Simulation summary

Crystal & Space group & Case & Method & Result \\
\hline
monoclinic Zn₃PdAg & C2/c, No. 15 & P = 5 GPa & r²SCAN+D3(BJ)+SOC & volume 13.9 Å3/atom \\
CdHg3O4 & Pm-3m & - & PBEsol & volume 13.8 Å3/atom \\
tetragonal oxygen difluoride & I4₁/amd, No. 141 & P = 1 GPa & PET-OMat-S+D3(BJ) (machine-learned potential) & volume 15.0 Å3/atom \\
trigonal Ta₃ZrVN₅ & P3m1, No. 156 & - & MACE-MPA-0 (machine-learned potential) & G_VRH 89.59 GPa; isotropic Young's modulus in the Voigt–Reuss–Hill (VRH) scheme 245.1 GPa; elastic tensor component C11 567.2 GPa; elastic tensor component C12 223.1 GPa; elastic tensor component C13 149.6 GPa; elastic tensor component C33 609.9 GPa \\